Relaxed structures from a DFT study of a free-standing 0.87 nm thick (110) film of Ru2Al3 (I4/mmm); 4 atomic layers

They can include metastable forms, forms that only their symmetry keeps from distorting, and reference structures, such as a clean host or a free molecule. Many lattices were held, and may come from another functional.

A film (12 Al and 8 Ru atoms), relaxed in PBEsol:
20
Lattice="4.3502 0 0 2.1751 7.1392 0 0 0 21.5" pbc="T T F"
Al 2.175 2.821 7.405
Al 4.35 4.318 7.405
Ru 4.35 1.479 7.55
Ru 2.175 5.661 7.55
Al 2.175 0 7.605
Al 4.35 2.788 9.648
Al 2.175 4.352 9.648
Al 0 0 9.694
Ru 2.175 1.545 9.682
Ru 4.35 5.594 9.682
Al 2.175 0 11.806
Ru 4.35 1.545 11.818
Ru 2.175 5.594 11.818
Al 2.175 2.788 11.852
Al 4.35 4.352 11.852
Al 0 0 13.895
Ru 2.175 1.479 13.95
Ru 4.35 5.661 13.95
Al 4.35 2.821 14.095
Al 2.175 4.318 14.095

A film (12 Al and 8 Ru atoms), relaxed in r2SCAN:
20
Lattice="4.3502 0 0 2.1751 7.1392 0 0 0 21.5" pbc="T T F"
Al 2.175 2.823 7.416
Al 4.35 4.316 7.416
Ru 4.35 1.49 7.528
Ru 2.175 5.649 7.528
Al 2.175 0 7.609
Al 4.35 2.786 9.644
Al 2.175 4.353 9.644
Al 0 0 9.675
Ru 2.175 1.545 9.681
Ru 4.35 5.594 9.681
Al 2.175 0 11.825
Ru 4.35 1.545 11.819
Ru 2.175 5.594 11.819
Al 2.175 2.786 11.856
Al 4.35 4.353 11.856
Al 0 0 13.891
Ru 2.175 1.49 13.972
Ru 4.35 5.649 13.972
Al 4.35 2.823 14.084
Al 2.175 4.316 14.084
